Simulation summary

| crystal | symmetry | expt. | theory | remark | E_f [eV atom⁻¹] |
|---|---|---|---|---|---|
| trigonal Li2Mg2P4Sr3 | P-3m1 | - | DFT-r2SCAN | - | -1.2 |
| hexagonal B2CaCo3 | P6/mmm | - | DFT-HSE06 | doubtful: it includes the strain energy of another functional's geometry | -0.1 |
| trigonal AlRu2Si2 | P-3m1 | - | DFT-r2SCAN | - | -0.4 |
| monoclinic CN2Ta3 | Cm | - | TPSS | doubtful: it includes the strain energy of another functional's geometry | -0.9 |
| monoclinic As2CsPb2Rb | C2/m | - | DFT-r2SCAN | - | -0.4 |
| RbSrBi | P4/nmm | - | PET-OMat-S (machine-learned potential) | - | -0.7 |
| monoclinic Ag3InLa2 | Cm | - | r²SCAN+D3(BJ) | - | -0.4 |
| In2PSb | Cm | - | DFT-PBEsol | - | -0.1 |
| Sc2NiAl | P4/mmm | - | PET-OMat-S (machine-learned potential) | - | -0.5 |
| tetragonal FeNiP | P4/nmm | - | SevenNet-l3i5 (machine-learned potential) | - | -0.5 |
| CoCN2 | R-3m | - | r²SCAN+rVV10 | - | 0.2 |
| orthorhombic Mo3Ti | Cmcm | - | PET-OMat-S (machine-learned potential) | - | -0.1 |
| tetragonal Ag2Zr | I4/mmm | - | DFT-HSE06 | - | 0.0 |
| In8PAs6Sb | R3m | - | DFT-PBEsol | - | -0.2 |
| anti-CdI2-type tungsten semicarbide | - | formation enthalpy = -26.4 kJ/mol (298 K) | SG4 | - | 0.0 |
| Mg2Cd5Se2Te5 | R3m | - | SevenNet-0 (machine-learned potential) | - | -0.7 |
| triclinic C4Ge2Pb5Sn | P1 | - | DFT (LDA) | - | 1.1 |
| BaTiNb2O8 | P-3m1 | - | DFT-r2SCAN | - | -3.1 |
| rhombohedral Sb3Sn | R-3m | - | r²SCAN+rVV10 | doubtful: it includes the strain energy of another functional's geometry | 0.0 |
| trigonal Au2GaPbZn | P3m1 | - | DFT-HSE06 | - | -0.1 |
| orthorhombic CNbTi | Pmmn | - | r²SCAN+rVV10 | doubtful: it includes the strain energy of another functional's geometry | -0.6 |
| TaNb7AlGaGe2 | P1 | - | DFT-HSE06 | - | -0.4 |
| tetragonal AsMgPt5 | P4/mmm | - | DFT (LDA) | doubtful: it includes the strain energy of another functional's geometry | -0.5 |
| HfNbMo | Imma | - | DFT-HSE06 | doubtful: it includes the strain energy of another functional's geometry | -0.1 |
| tetragonal GeHgP4SnZn | I-4 | - | SG4 | - | -0.1 |
| tetragonal AgHf5 | P4/mmm | - | DFT-PBEsol | - | 0.0 |
| orthorhombic AuCr3Ir2Zr6 | Cmmm | - | SevenNet-0 (machine-learned potential) | - | -0.4 |
| hexagonal C2SiTi2W | P6_3mc | - | DFT-r2SCAN | - | -0.7 |
| rhombohedral B4InP5 | R3m | - | DFT-HSE06 | - | -0.2 |
| orthorhombic ordered AlAs0.2Sb0.8 | Imm2 | - | PBEsol+D3(BJ) | doubtful: it includes the strain energy of another functional's geometry | -0.1 |
| Sn4Ge7C | P3m1 | - | DFT-HSE06 | - | 0.4 |
| orthorhombic Nb2TaTi | Pmmm | - | SevenNet-l3i5 (machine-learned potential) | - | 0.0 |